Simulation summary

Fe3Co2Ni7 in P-4m2, -2.4% biaxial strain in the (001) plane | PBEsol | ε⊥ (normal to the (001) plane): 2.816 %
ordered Ta₁.₅Nb₀.₅O₅ in Pm, monoclinic, -2.4% equibiaxial strain in (010) | TPSS | calculated minimum direct band gap: 2.340 eV
TaTiGe2 in Pmmn, on the lattice of HfTiGe2 | rev-vdW-DF2 | density of states within about 0.4 eV of the Fermi energy: 0.520 states/eV per atom
Cd₅Sn in R32, rhombohedral | optB88-vdW (remark: doubtful: it includes the strain energy of another functional's geometry) | ΔEf: 0.0 eV atom⁻¹